LaNi₂P₂ (I4/mmm) by GGA-PBE → formation energy -1.01 eV per atom
ScGaS₃ (P3m1), atomically thin sheet, 1 layer thick by GGA-PBE (remark: doubtful: it includes the strain energy of another functional's geometry) → formation energy -1.26 eV per atom